Calculations on a (20-1)-oriented monoclinic Ag3S2Se2Sn surface (C2, #5) (terminated by half a plane of Ag, with S beneath) with r2SCAN+rVV10 yield a vacuum work function of 5.88 eV.
Calculations on a (10-10)-oriented hexagonal Ni2RhSc3Sn3 surface (P-62m, #189) (terminated by half a plane of ScRhSn, with Sn beneath) with r²SCAN yield a vacuum work function of 4.18 eV.